CuV2P3O12 (space group C2, no. 5) by r²SCAN+U => shear modulus 52 GPa, Young's modulus 136 GPa
TcSi (space group P213) by r2SCAN => shear modulus 107 GPa, Young's modulus 280 GPa
Al3Cu7Th2 (space group P2/m, no. 10) by r2SCAN => shear modulus 63 GPa, Young's modulus 161 GPa
Mg4Sm3Ge4 (space group Immm, no. 71), no spin by r2SCAN => shear modulus 37.5 GPa, Young's modulus 94.5 GPa